First-principles data

1. alpha-quartz SiO2 (space group P3221), N on O's site next to N on O's site, charge -1, spin 1/2, about C1 symmetry, nucleus: Si with 3 O at 1.63 Å and 1 N at 1.67 Å, 1.67 Å from the atom with the most spin: DFT-HSE06 (remark: HSE06, which gave the structure, may spread the hole too far; the isotropic part lacks core polarization) ²⁹Si principal hyperfine coupling constant (smallest in magnitude) 24.3 MHz, intermediate-magnitude principal value of the ²⁹Si hyperfine tensor 28.3 MHz, largest-magnitude principal value of the ²⁹Si hyperfine tensor 30.0 MHz
2. silicon, (C_{i} + H_{i}) complex, charge 0, spin 1/2, about C1 symmetry, nucleus: Si with 1 C at 1.89 Å and 3 Si at 2.32 to 2.43 Å, 3.15 Å from the atom with the most spin: DFT-HSE06 (remark: the isotropic part lacks core polarization) ²⁹Si principal hyperfine coupling constant (smallest in magnitude) -51.0 MHz, intermediate-magnitude principal value of the ²⁹Si hyperfine tensor -51.8 MHz, largest-magnitude principal value of the ²⁹Si hyperfine tensor -56.2 MHz
3. beta-silicon nitride, Ti_{i} defect, charge 0, spin 1, about Ci symmetry, nucleus: Si with 4 N at 1.73 to 1.74 Å, 3.47 Å from the atom with the most spin, mean of 2 alike, the lower in isotropic coupling's size of 2 such: DFT-HSE06 (remark: this charge is never the stable one; the isotropic part lacks core polarization) ²⁹Si principal hyperfine coupling constant (smallest in magnitude) -1.20 MHz, intermediate-magnitude principal value of the ²⁹Si hyperfine tensor -2.31 MHz, largest-magnitude principal value of the ²⁹Si hyperfine tensor -3.32 MHz
4. 4H-silicon carbide (space group #186), (P_{Si} + v_{C}) complex, 4H polytype, charge +2, spin 1/2, on the quasi-cubic site of C and the quasi-cubic site of Si, about C3v symmetry, nucleus: Si with 4 C at 1.87 to 1.88 Å, 5.16 Å from the atom with the most spin: DFT-HSE06 (remark: the isotropic part lacks core polarization) ²⁹Si principal hyperfine coupling constant (smallest in magnitude) -35.2 MHz, intermediate-magnitude principal value of the ²⁹Si hyperfine tensor -35.2 MHz, largest-magnitude principal value of the ²⁹Si hyperfine tensor -36.9 MHz
5. hafnon (hafnium silicate), (v_{O} + H_{i}) complex, charge 0, spin 1/2, about Cs symmetry, nucleus: Si with 4 O at 1.62 to 1.63 Å, 3.6 Å from the atom with the most spin: DFT-HSE06 (remark: this charge is never the stable one; the isotropic part lacks core polarization) ²⁹Si principal hyperfine coupling constant (smallest in magnitude) -47.4 MHz, intermediate-magnitude principal value of the ²⁹Si hyperfine tensor -47.6 MHz, largest-magnitude principal value of the ²⁹Si hyperfine tensor -50.6 MHz
6. sinoite (disilicon dinitride oxide), N_{O} defect, charge 0, spin 1/2, about Cs symmetry, nucleus: Si with 4 N at 1.70 to 1.72 Å, 1.7 Å from the atom with the most spin, mean of 2 alike: DFT-HSE06 (remark: the isotropic part lacks core polarization) ²⁹Si principal hyperfine coupling constant (smallest in magnitude) 30.8 MHz, intermediate-magnitude principal value of the ²⁹Si hyperfine tensor 33.3 MHz, largest-magnitude principal value of the ²⁹Si hyperfine tensor 34.0 MHz